NiPS3 in C2/m | r²SCAN | Neel temperature: 120 K | TMF: 219 K | bandwidth of the spin-wave dispersion: 68 meV | maximum spin-wave velocity: 40 km/s | velocity of the slowest spin waves: 7.2 km/s; vs expt.: Néel temperature 155 K (31P NMR)
monoclinic Fe2C2N3H3F5 in C2/c | r²SCAN | Neel temperature: 82 K | TMF: 189 K | ΘCW: -229 K | bandwidth of the spin-wave dispersion: 27 meV | maximum spin-wave velocity: 6.0 km/s | velocity of the slowest spin waves: 2.4 km/s
monoclinic Hf4Co2In4Sn in P2/m | r²SCAN | Neel temperature: 129 K | ΘCW: 71 K
Sr3MnTiO7 in I4mm | r²SCAN | Neel temperature: 60 K | TMF: 172 K | ΘCW: -221 K | bandwidth of the spin-wave dispersion: 29 meV | maximum spin-wave velocity: 12 km/s
orthorhombic TaSe2 in Fmm2 | r²SCAN | Neel temperature: 99 K | TMF: 249 K | ΘCW: 93 K | bandwidth of the spin-wave dispersion: 216 meV
monoclinic La3Mg3Co2 in C2/m | r²SCAN | Neel temperature: 140 K | bandwidth of the spin-wave dispersion: 563 meV | maximum spin-wave velocity: 43 km/s | velocity of the slowest spin waves: 16 km/s
SrCaMn2O6 in Cmmm | r²SCAN | Neel temperature: 130 K | TMF: 220 K | ΘCW: -335 K | bandwidth of the spin-wave dispersion: 40 meV | maximum spin-wave velocity: 15 km/s | velocity of the slowest spin waves: 8.5 km/s
AgPtAsO6 in P-31c | r²SCAN | Neel temperature: 114 K | TMF: 135 K | maximum spin-wave velocity: 51 km/s
Sc8MnGa2 in Immm | r²SCAN | Neel temperature: 339 K | TMF: 479 K | ΘCW: 245 K | bandwidth of the spin-wave dispersion: 108 meV | maximum spin-wave velocity: 21 km/s | velocity of the slowest spin waves: 13 km/s
Ti6Nb5Pd in Immm | r²SCAN (remark: The state that began with all its spins parallel has lost its moments, and lies 1.5 meV per spin above this order in r2SCAN, which is far less than parallel spins do in the model. So its spins don't follow the model, and none of these values can be relied on) | Neel temperature: 98 K | TMF: 129 K
orthorhombic CuMnPdO4 in Imma | r²SCAN | Neel temperature: 73 K | TMF: 166 K | ΘCW: -137 K | bandwidth of the spin-wave dispersion: 26 meV | maximum spin-wave velocity: 9.0 km/s | velocity of the slowest spin waves: 1.6 km/s
tetragonal Mo4Cr in I4/m | r²SCAN | Neel temperature: 781 K | TMF: 851 K | ΘCW: 47 K | bandwidth of the spin-wave dispersion: 717 meV
tetragonal MgTiCo2 in P4/mmm | r²SCAN | Neel temperature: 303 K | TMF: 376 K | ΘCW: 3.8 K | bandwidth of the spin-wave dispersion: 391 meV | maximum spin-wave velocity: 100 km/s | velocity of the slowest spin waves: 59 km/s
Rb2WBr6 in C2/m | r²SCAN+U+rVV10 | Neel temperature: 5.9 K | TMF: 9.0 K | bandwidth of the spin-wave dispersion: 3.4 meV | maximum spin-wave velocity: 2.4 km/s | velocity of the slowest spin waves: 0.46 km/s
monoclinic Fe2TiO4 in P21 | r²SCAN | Neel temperature: 62 K | TMF: 250 K | ΘCW: -300 K; vs expt.: Fe2TiO4 (ulvöspinel, Fd-3m): Néel temperature 120 K (approximate)
orthorhombic EuGa2Se4 in Cccm | r²SCAN+U | Neel temperature: 2.7 K | TMF: 4.0 K | ΘCW: -4.7 K | bandwidth of the spin-wave dispersion: 0.30 meV | maximum spin-wave velocity: 0.22 km/s | velocity of the slowest spin waves: 0.11 km/s
monoclinic CaCrO3 in C2/c | r²SCAN | Neel temperature: 181 K | TMF: 231 K | ΘCW: -156 K | bandwidth of the spin-wave dispersion: 75 meV | maximum spin-wave velocity: 27 km/s | velocity of the slowest spin waves: 20 km/s; vs expt.: CaCrO3 (orthorhombic perovskite, Pnma): Néel temperature 90 K (approximate)
orthorhombic BaSrMnS3 in Pnma | r²SCAN | Neel temperature: 29 K
triclinic C13H12MnN8 in P-1 | r²SCAN | Neel temperature: 10 K | TMF: 157 K | ΘCW: -88 K | bandwidth of the spin-wave dispersion: 15 meV | maximum spin-wave velocity: 6.6 km/s
tetragonal Y6AgIn in I4/mmm | r²SCAN | Neel temperature: 488 K | TMF: 632 K | ΘCW: 170 K | velocity of the slowest spin waves: 58 km/s
tetragonal Li2EuSiSe4 in I-42m | r²SCAN+U | Neel temperature: 6.2 K | TMF: 8.4 K | ΘCW: -9.6 K | bandwidth of the spin-wave dispersion: 0.67 meV | maximum spin-wave velocity: 0.40 km/s | velocity of the slowest spin waves: 0.29 km/s
tetragonal Zr2TiNb in P4/mmm | r²SCAN (remark: The state that began with all its spins parallel has moments of quite other sizes, and lies 71 meV per spin above this order in r2SCAN, which is far less than in the model. So its spins don't follow the model, and none of these values can be relied on) | Neel temperature: 613 K | ΘCW: -317 K | velocity of the slowest spin waves: 35 km/s
ZrCrGe in Pnma | r²SCAN | Neel temperature: 914 K | maximum spin-wave velocity: 93 km/s | velocity of the slowest spin waves: 66 km/s
tetragonal LaFe2SiP in I4mm | r²SCAN (remark: With all its spins parallel, the crystal lies 71 meV per spin above this order in r2SCAN, which is far less than in the model. So its spins don't follow the model, and none of these values can be relied on) | Neel temperature: 323 K